Computed values

## VCr7C4O4 (Cm, monoclinic)
PBEsol+DMFT results
largest lasting moment of a d shell in the paramagnet: 1.228 μB
largest instantaneous moment of a d shell: 2.255 μB
mass enhancement of the quasiparticles: 2.166

## SiO2 (P1), S substituting for O (site 8 of 8), 1 in 40
DFT (r2SCAN) results
remark: doubtful: the cell isn't fully relaxed
substitution energy: 3.8 eV

## Nb2RhAl3 (P63/mmc, hexagonal), (10-10)-oriented surface, thickness t = 9.0 Å
HSE12 results
work function: 3.9 eV

## InB2P2As (P3m1, trigonal)
hybrid DFT (HSE06) results
remark: doubtful
calculated smallest direct gap: 0.784 eV

## Zn2VO4 (Fd-3m, cubic)
MACE-MPA-0 (machine-learned potential) results
bulk modulus: 154 GPa

## Sc4TlIn3Se8 (R-3m, rhombohedral)
evGW@r2SCAN results
calculated band gap: 0.7 eV

## Au3In (Pmmn, orthorhombic), (001)-oriented surface, thickness t = 5.1 Å
DFT (r2SCAN) results
surface energy: 0.5 J/m²

## Y3Sc3In2N8 (R-3m, rhombohedral), carbon at the nitrogen position (C_N) (site 3 of 4), on 1 of 24 sublattice sites
SevenNet-l3i5 (machine-learned potential) results
substitution energy: 2.4 eV